GGA-PBEsol run on InGaAs2 (space group Pmn21), (100) surface, 8.3 Å film finished: calculated direct gap Eg,dir = 1.023 eV [experiment: Ga0.5In0.5As (alloy, F-43m): band gap 0.72 eV (polycrystal, 300 K, direct, n = 5e16 to 2.5e18 cm-3, photoconductivity)]
rVV10 run on InSbSe3 (space group R3m, No. 160), free-standing 2D crystal, 1 layer (remark: doubtful) finished: conduction band minimum below the vacuum level = 5.32 eV
GGA-PBEsol run on (010)-oriented BiIn2Ag3O6 surface (space group C2/m, No. 12), 10.2 Å film finished: γ_surf = 0.81 J/m²
GGA-PBEsol run on Al3PAs2 (space group Cm, No. 8) (remark: doubtful: it includes the strain energy of another functional's geometry) finished: ΔHf = -0.47 eV atom⁻¹